Computed values

- Ir<sub>3</sub>Ga (space group Fm-3m, cubic): LAK density of states within about 0.2 eV of the Fermi level 0.667 states/eV per atom, mean Fermi velocity 3.406 10⁵ m/s, spin polarisation near the Fermi level -21.41 %, largest spin moment on one atom 1.065 μB
- Ta<sub>4</sub>Ni (space group I4/m, tetragonal): AM05 density of states within about 0.2 eV of the Fermi level 1.090 states/eV per atom
- Co<sub>7</sub>Au (space group Fm-3m, cubic): PBEsol+SOC density of states within about 0.2 eV of the Fermi level 1.327 states/eV per atom, largest spin moment on one atom 1.704 μB, largest orbital moment on one atom, in size 0.078 μB
- V<sub>2</sub>AlC MAX phase (space group P6<sub>3</sub>/mmc, hexagonal), under biaxial strain of -2.4% in the (11-20) plane, other dimensions fixed: LDA density of states within about 0.2 eV of the Fermi level 0.522 states/eV per atom
- rock-salt InAs (space group Fm-3m), on the lattice of InP: MS0 density of states within about 0.2 eV of the Fermi level 0.481 states/eV per atom, mean Fermi velocity 9.335 10⁵ m/s
- Pb<sub>2</sub>HgSeTe<sub>2</sub> (space group Imm2, orthorhombic): GGA-PBEsol density of states within about 0.2 eV of the Fermi level 0.311 states/eV per atom
- ScCuAlSn (space group Pmmm, orthorhombic): GGA-PBEsol density of states within about 0.2 eV of the Fermi level 0.322 states/eV per atom, mean Fermi velocity 7.299 10⁵ m/s, shear modulus (Hill average) 58.09 GPa, Young's modulus (Hill average) 144.4 GPa, Poisson's ratio (Hill average) 0.243, longitudinal speed of sound in a polycrystal 5.310 km/s
- La2CoAuC (space group P4/mmm): r2SCAN+rVV10 (remark: doubtful: the average over energy may be far from the value at the Fermi level itself, and can even change the other way) density of states within about 0.2 eV of the Fermi level 0.518 states/eV per atom
- CdZnSeTe (space group P4/nmm, tetragonal): GGA-PBEsol density of states within about 0.2 eV of the Fermi level 0.364 states/eV per atom
- Zn3N2 (space group Fmmm), -2.4% uniaxial strain along [001]: MGGAC density of states within about 0.2 eV of the Fermi level 0.051 states/eV per atom
- Pd2Se (space group P63/mmc): HSE density of states within about 0.2 eV of the Fermi level 0.482 states/eV per atom
- Ta<sub>7</sub>Ni (space group Im-3m, cubic): WC density of states within about 0.2 eV of the Fermi level 0.979 states/eV per atom
- Ti2HfMoC4 (space group C2/m): rMS-RPBEl density of states within about 0.2 eV of the Fermi level 0.324 states/eV per atom
- Ce<sub>3</sub>Co<sub>2</sub>Zn<sub>2</sub> (space group C2/m, monoclinic), at 3 GPa: GGA-PBEsol density of states within about 0.2 eV of the Fermi level 1.577 states/eV per atom
- Fe6GaGe (space group P-6m2): SCAN density of states within about 0.2 eV of the Fermi level 0.595 states/eV per atom, spin polarisation near the Fermi level -28.15 %, largest spin moment on one atom 2.571 μB
- HfCuIr2Co2Al2 (space group P-4m2): SOGGA density of states within about 0.2 eV of the Fermi level 0.383 states/eV per atom
- CrCo (space group R-3m, rhombohedral): r²SCAN density of states within about 0.2 eV of the Fermi level 1.192 states/eV per atom, mean Fermi velocity 3.573 10⁵ m/s, energy relative to the P4/mmm structure 138.5 meV/atom
- Fe<sub>2</sub>Co<sub>5</sub>Ni<sub>3</sub> (space group C2/m, monoclinic): r²SCAN density of states within about 0.2 eV of the Fermi level 0.836 states/eV per atom, spin polarisation near the Fermi level -65.72 %, largest spin moment on one atom 2.852 μB
- TiTaIrRu<sub>5</sub> (space group Pmm2, orthorhombic), same cell size and shape as TiTaIrCo<sub>5</sub>: LDA density of states within about 0.2 eV of the Fermi level 0.915 states/eV per atom
- CoB (space group Pnma, orthorhombic), +3% [100]/[010] shear strain: GGA-PBEsol (remark: doubtful: the average over energy may be far from the value at the Fermi level itself, and can even change the other way) density of states within about 0.2 eV of the Fermi level 0.189 states/eV per atom
- PbGe<sub>3</sub> (space group P-4m2, tetragonal), under biaxial strain of -1% in the (110) plane: r²SCAN density of states within about 0.2 eV of the Fermi level 0.074 states/eV per atom, energy relative to the unstrained cell 1.754 meV/atom, mean in-plane stress, positive in tension -0.939 GPa
- C15 UIr<sub>2</sub>: r2SCAN+SOC density of states within about 0.2 eV of the Fermi level 1.241 states/eV per atom, largest spin moment on one atom 1.741 μB, largest orbital moment on one atom, in size 0.983 μB
- Hf<sub>6</sub>Ga<sub>2</sub>Ge (space group P4/mmm, tetragonal): LDA density of states within about 0.2 eV of the Fermi level 1.004 states/eV per atom
- Ni<sub>3</sub>S (space group C2/m, monoclinic), at 10 GPa: optB88-vdW density of states within about 0.2 eV of the Fermi level 0.891 states/eV per atom